Calculated properties

compound, symmetry, case, functional, remark, result
Cd5S3SeTe(010) surface, Imm2, d_slab = 4.3 Å, HSE06, -, mean distance to the nearest neighbour 2.502 Å; distance between the film's outermost nuclei 6.652 Å; shortest distance between two atoms 2.448 Å
Sr2Rh4Sn3Bi, P-4m2, "neutral Sn vacancy (5-fold site), 30-atom cell, from the pure elements", r²SCAN, -, defect formation energy 3.31 eV
KCrS2(10-10) surface, P-3m1, d_slab = 9.3 Å, SCAN+rVV10, doubtful: it includes the strain energy of another functional's geometry, surface energy 0.65 J/m²
LuSi2NbO8, I-4, -, r²SCAN, -, calculated widest gap near the Fermi level 3.114 eV; calculated gap between filled and empty levels 3.114 eV
Ti4NiC2, Cmcm, "Mn-for-Ni substitution (MnNi), substitution level 1/6", HISS, -, density of states within about 0.4 eV of the Fermi level 0.310 states/eV per atom
Mo10Si5P, C2, "neutral Si vacancy (VSi) (next to 8 Mo and 2 P), 32-atom simulation cell", r²SCAN, -, mean outward shift of the defect site's first shell of neighbours -0.046 Å; largest shift of a host atom 0.189 Å
Ca2HfO4(100) surface, Pbam, d_slab = 11.4 Å, r2SCAN+SOC, -, electron affinity 2.92 eV
HfTi4MoN6, C2/m, -, r2SCAN+rVV10, -, density of states within about 0.4 eV of the Fermi level 0.387 states/eV per atom